Li2SrThCl8 (lithium strontium thorium chloride) (No. 10) by r2SCAN+rVV10 -> volume per atom 27 Å3/atom